Computed values

- GeSiO₄ in #3, -1.5% uniaxial deformation along [001]: PET-OMAD-S (machine-learned potential) strain energy 0.493 meV/atom, σ_uniaxial (tensile > 0) -0.830 GPa